DFT results

V3Zn6AlGa2 [C2/m, No. 12] by v2-sregTM -> density of states within about 0.4 eV of the Fermi energy 0.361 states/eV per atom
TiNi2 [Cmcm, No. 63] by TASK -> density of states within about 0.4 eV of the Fermi energy 0.744 states/eV per atom
BaPtGaSn2 [Fmm2, No. 42] by DFT-PBEsol -> density of states within about 0.4 eV of the Fermi energy 0.360 states/eV per atom
TaVIr6Al4 [I4/mmm, No. 139], +1.2% uniaxial strain along [001] by rMS-RPBEl -> density of states within about 0.4 eV of the Fermi energy 0.365 states/eV per atom, E_strained − E_unstrained 1.517 meV/atom, stress along the uniaxial loading direction (positive for tension) 3.025 GPa